With r2SCAN on HSE06 geometries, we obtain for substitutional O on the C site paired with substitutional Sc on the Si site in 4H-silicon carbide (4H polytype, charge 0, spin 1/2, on the hexagonal site of C and the quasi-cubic site of Si, about C1 symmetry, nucleus: C with 4 Si at 1.86 to 1.89 Å, 1.86 Å from the atom with the most spin, the higher in isotropic coupling's size of 2 such) a Voronoi spin population of the atom of 0.055 electrons.
Calculations on substitutional C on the O site paired with substitutional Zr on the Hf site in hafnium oxide in Pca21, orthorhombic (charge -1, spin 1/2, on the O site with 4 Hf at a mean 2.18 Å, about C1 symmetry, nucleus: Hf with 7 O at 2.04 to 2.25 Å, 4.22 Å from the atom with the most spin) with r2SCAN on HSE06 geometries (remark: this charge is never the stable one; the electron may be partly the host's own) yield a Voronoi spin population of the atom of 0.005 electrons.